DFT results

Q: What does rev-vdW-DF2 give for Al(N(CH3)2)3 adsorbed on Al-terminated θ-CuAl2(001) precovered with 3.3 (Cp) per nm² (1.83 nm² of surface per periodic cell)?
A: The longest Al-N bond length in the adsorbate is 1.82 angstrom and the longest C-N bond length in the adsorbate is 1.45 angstrom.